LAK run on BeLiP (P6₃mc) finished: net magnetic moment μ = 0.00 μB/atom
r2SCAN+rVV10 run on In₂NaCsTe₄ (I422) finished: net magnetic moment μ = 0.00 μB/atom
HSE06 run on BaSrC₂O₆ (R3m) finished: calculated band gap = 6.34 eV
PBE+U run on RuNiKO₄ (P1̄) finished: formation energy per atom = -1.42 eV/atom
r²SCAN run on Sm2Zn7As7 (R3m) finished: volumetric mass density = 6.07 g/cm^3, E_compound − E_competing phases = 37 meV atom⁻¹, density of states at the Fermi energy = 0.18 per eV per atom
HSE06 run on ordered Sr₀.₇₅Ca₀.₂₅O (Pm3̄m) finished: calculated smallest direct gap = 4.86 eV
PBE run on Ni₂CaGe₂ (I4/mmm) finished: mean atomic volume = 16.8 A^3/atom
r2SCAN+U run on V₂MnO₆ (P2₁/c) finished: volumetric mass density = 4.44 g/cm^3, E_compound − E_competing phases = 57 meV atom⁻¹
r2SCAN+rVV10 run on CrAlTlF₇ (Pc) finished: mean atomic volume = 12.7 A^3/atom
r²SCAN run on Ti₂MgH₇ (Immm) finished: mean atomic volume = 6.9 A^3/atom
r2SCAN+rVV10 run on HgTl₄Se₃ (Ibam) finished: volumetric mass density = 9.12 g/cm^3, E_compound − E_competing phases = 20 meV atom⁻¹, atomization energy per atom = 2.65 eV/atom
r²SCAN run on Mo₃Li₄O₁₁ (C2) finished: mean atomic volume = 15.1 A^3/atom